Fr2AgTlI6 (Fm-3m), Sn substituting for Tl, 1 in 4
functional: r²SCAN
lattice parameter a: 12.05 angstrom
average of the 6 shortest interatomic distances from the doping site: 2.904 angstrom
atomic volume change ΔΩ/Ω_0: 0.555 %

BaMg2MnSe4 (Cmcm), neutral Kr interstitial, 32-atom cell
functional: r²SCAN
largest host-atom relaxation distance: 1.608 angstrom

MgCd2Te3 (#36), (110) slab, film 4.5 angstroms in thickness
functional: sX-LDA
calculated band-gap energy: 2.87 eV

ZrMo2ReS8 (#25), Fe_Mo (site 2 of 2), substituted fraction x = 1/4
functional: HSE06+D3(BJ)
near-Fermi-level density of states (DOS, window half-width ≈ 0.4 eV): 0.203 states/eV per atom

MnCo5Ga2 (#139), (100) slab, film 8.0 angstroms in thickness
functional: HSE06
remark: doubtful
workfunction: 4.53 eV

Ag2Au6Sn (#44)
functional: SevenNet-l3i5 (machine-learned potential)
Voigt–Reuss–Hill shear modulus: 5.61 GPa
VRH-averaged elastic modulus E: 16.54 GPa
max. Γ phonon freq. (computed cell): 122.0 cm^-1
ΔH_mix relative to Au8Sn (I4/mmm) and Ag8Sn (I4/mmm): -16.22 meV/atom
ν_H: 0.473
longitudinal sound velocity v_l (polycrystalline): 2.726 km s⁻¹

ordered Sn0.25Ge0.625Si0.125 (#25), As_Si, substituted fraction x = 1/4
functional: r²SCAN
calculated energy separation between the highest filled and lowest empty states: 0.000 eV

Hf3ZrN2 (P-3m1), neutral N interstitial, 36-atom cell
functional: r2SCAN+SOC
near-Fermi-level density of states (DOS, window half-width ≈ 0.4 eV): 0.507 states/eV per atom

21R-SiC (#160), Mn_Si (site 1 of 7), 14.3% Mn substitution
functional: r2SCAN+rVV10
total spin magnetic moment of the cell: 2.951 Bohr magnetons
largest on-site spin moment: 2.749 Bohr magnetons

MgMn2O4 (Fddd)
functional: r²SCAN
largest on-site spin moment: 3.410 Bohr magnetons

beta-H3Fe2O3Cl, Cu_Fe (4-fold site), substituted fraction x = 1/8
functional: r²SCAN
remark: doubtful: the reference from which the result counts may be unsound
substitution energy E_sub: 0.65 eV

FrZnAs (#187), In_Zn, substituted fraction x = 1/12
functional: HSE06
calculated largest spacing between adjacent energy levels near the Fermi level: 0.599 eV
calculated energy separation between the highest filled and lowest empty states: 0.000 eV

Co9Se8 (#139), V_Co^{0} (7-fold site), supercell of 34 atoms, under selenium-rich conditions
functional: SevenNet-l3i5 (machine-learned potential)
E_form: 0.23 eV

BaLa2O2 (#139), (101) slab, film 12.2 angstroms in thickness
functional: r2SCAN-L
calculated band-gap energy: 0.00 eV

ordered Ti2Si0.5Ge0.5WC4 (#8)
functional: r²SCAN
E_f: -0.05 eV atom⁻¹

Ag2Cu3 (#123), (110) slab, film 7.9 angstroms in thickness
functional: PBEsol
specific surface energy: 1.42 J/m²